ZrO2 (P42/nmc), Al on Zr's site
functional: HSE06
Δr(Al) from the lattice site, q = +3: 0.45 Å